crystal	space group	theory	remark	result
Hf<sub>2</sub>AlN MAX phase	-	HSE06	without scattering by electrons; metallic, and in good metals electrons carry most of the heat; the lattice part leaves out scattering by electrons, so may be too high	charge-carrier thermal conductivity LσT at room temperature calculated with r²SCAN 40.00 W m⁻¹ K⁻¹; phonon thermal conductivity along a at room temperature from the BTE with HSE06 force constants 32.90 W m⁻¹ K⁻¹; phononic thermal conductivity κ<sub>ph</sub> parallel to the crystallographic b axis at room temperature from the BTE at the HSE06 level 32.90 W m⁻¹ K⁻¹; HSE06 lattice thermal conductivity κ<sub>lat</sub> in the c direction at room temperature from the phonon Boltzmann equation 16.67 W m⁻¹ K⁻¹; κ<sub>L</sub>,avg (300 K, isotopically pure, BTE, HSE06) 28.87 W m⁻¹ K⁻¹; largest principal value of the lattice thermal conductivity tensor at room temperature (HSE06, phonon BTE) 32.90 W m⁻¹ K⁻¹
Ag<sub>2</sub>CdGeSe<sub>3</sub>S	Cm, monoclinic	r²SCAN+rVV10	-	net magnetization 0.00 Bohr magnetons per atom